Computed values

crystal; symmetry; case; measured; functional; remark; result
WTiNb2O8; Pm; -; -; PBEsol; -; average volume per atom 11.2 Å³/atom
monoclinic YAl4N5; C2/m; -; -; LDA; -; calculated lowest direct bandgap 2.299 eV
tetragonal TiNbO4; I-4m2; -; -; RPBE; -; net spin moment 0.10 μB per atom
monoclinic Sn2S3Se; Cm; 2D slab, 3-layer; -; PBE+D3; doubtful; ionisation energy 6.16 eV
rocksalt InN; Fm-3m; (110) facet, thickness t = 8.2 Å; -; revPBE+D3(BJ); -; workfunction 4.35 eV
tetragonal Mg2La; I4_1/amd; -; Mg2La (C15, Fd-3m): band gap 0 eV (a metal, no gap); PBE; -; calculated bandgap energy 0.00 eV
orthorhombic SbVTe4; Pmn2_1; -; -; PW91; -; calculated bandgap energy 0.00 eV
monoclinic Mg3ZnO4; C2/m; (010) facet, thickness t = 7.6 Å; -; HSE06+D3(BJ); -; calculated lowest direct bandgap 2.740 eV